First-principles data

Compound	Space group	Case	Theory	Specific surface energy [J/m²]
La6N3SeS2	C2/m, monoclinic	(11-2) surface, outermost layer 3 La, subsurface N3SeS2	DFT-r2SCAN	0.62